First-principles data

With DFT (r2SCAN), we obtain for the N-P pair (N_{i}–P_{Si}) in 4H-SiC (P63mc, #186) (4H polytype, charge +1, C1 symmetry, local vibrational mode: the 4th highest of 4, in a phonon gap) a fraction of the mode's kinetic energy localized on the defect's N atom of 0.15, a fraction of the mode's kinetic energy on a C atom 1.36 Å from the defect's N atom of 0.13, a fraction of the mode's kinetic energy on a C atom 1.82 Å from the defect's P atom of 0.11, a squared amplitude of the normalized mass-weighted eigenvector on a C atom close to the defect of 0.09, a fraction of the mode's kinetic energy on a Si atom 1.70 Å from the defect's N atom of 0.09 and a fraction of the mode's kinetic energy on a Si atom 1.72 Å from the defect's N atom of 0.08.
With DFT (r2SCAN), we obtain for the P-Be pair (PIn–BeIn) in zinc-blende InP (F-43m, #216) (charge +1, Cs symmetry, local vibrational mode: the 8th highest of 14 found about its light atoms, mostly of atoms other than the defect's Be and P, in a phonon gap) (remark: further local modes may be missing; the cell may be too small) a squared amplitude of the mode's normalized mass-weighted eigenvector on one P atom 2.29 Å from the defect's P of 0.39, a mode KE fraction on P at 2.27 Å from the defect P (maximum over 2 such atoms) of 0.21, a kinetic energy distribution (KED) fraction of the mode for P at 2.27 Å from the defect P (lower-share atom of 2) of 0.20 and a squared amplitude of the mode's normalized mass-weighted eigenvector on one P atom 2.28 Å from the defect's P of 0.08.
Calculations on a Li atom occupying a Zn lattice site (LiZn) in zinc-blende ZnSe (F-43m, #216) (charge -1, Td symmetry, local vibrational mode: the only one, 3-fold degenerate) with DFT (r2SCAN) yield a fraction of the mode's kinetic energy localized on the defect's Li atom of 0.94.
With DFT (r2SCAN), we obtain for the Si-Mg pair (SiGa–MgGa) in hexagonal GaN (charge 0, C1 symmetry, local vibrational mode: the 5th highest of 9, mostly of atoms other than the defect's Si, in a phonon gap) a proportion of the vibrational mode's kinetic energy carried by an N neighbour 1.79 Å away from the Si of the defect (greater share of 2 such neighbours) of 0.28, a fraction of the mode's kinetic energy on one N atom 1.78 Å from the defect Si atom of 0.23, a fraction of the mode's kinetic energy on an N atom 1.79 Å from the defect's Si (smaller fraction of 2 such atoms) of 0.16, a fraction of the mode's kinetic energy on one N atom 1.74 Å from the defect Si atom of 0.15 and a squared amplitude of the normalized mass-weighted eigenvector on a Mg atom close to the defect of 0.02.
Calculations on a Si atom occupying a Hf lattice site (SiHf) in ordered Hf0.5Zr0.5O2 (Pc, #7) (polar orthorhombic phase, Hf and Zr in alternate (001) planes, charge -1, C1 symmetry, local vibrational mode: the only one, mainly a stretch of O-Si) with DFT (r2SCAN) yield a fraction of the mode's kinetic energy on one O atom 1.67 Å from the defect Si atom of 0.62 and a fraction of the mode's kinetic energy localized on the defect's Si atom of 0.20.
With DFT (r2SCAN), we obtain for the H-W pair (H_{i}–W_{Hf}) in monoclinic HfO2 (charge 0, C1 symmetry, local vibrational mode: the highest of 3, mainly a stretch of W-H) a fraction of the mode's kinetic energy localized on the defect's H atom of 0.99.
With DFT (r2SCAN), we obtain for the H-vacancy pair (H_{i}–V_{W}) in tungstenite (WS2) (P63/mmc, #194) (2H polytype, at the measured lattice, charge -2, Cs symmetry, local vibrational mode: the 3rd highest of 3, a bend or wag of H across its bond to S) a fraction of the mode's kinetic energy localized on the defect's H atom of 0.96, a fraction of the mode's kinetic energy on one S atom 1.35 Å from the defect H atom of 0.03 and an angle between the c axis and the displacement of the defect H atom of 89 degrees.
With DFT (r2SCAN), we obtain for the Ta-N pair (TaMo–NS) in 2H-MoS2 (2H polytype, at the measured lattice, charge -1, Cs symmetry, local vibrational mode: the 3rd highest of 3) a fraction of the mode's kinetic energy localized on the defect's N atom of 0.93, a squared amplitude of the normalised mass-weighted eigenvector on a Mo atom 2.01 Å from the defect N, larger of 2 such values of 0.03, a lower of the kinetic energy distribution (KED) fractions for the 2 molybdenum atoms 2.01 Å from the defect's nitrogen of 0.02 and an angle between the c axis and the displacement of the defect N atom of 89 degrees.